Q: What does DFT (r2SCAN) give for the Pt-Ni-Pd compound Pt₁₀NiPd (No. 10)?
A: The degree of spin polarisation around EF is -5.39 % and the maximum local spin moment is 1.162 μB.

Task: estimate the DFT (r2SCAN) result for the lithium nickel oxide LiNiO₂ (No. 141).
Answer: cell volume per atom 8.0 Å^3/atom